DFT results

According to r2SCAN, cubic Ta3Rh (Pm-3n, cubic) has a net magnetic moment of 0.00 μB/atom.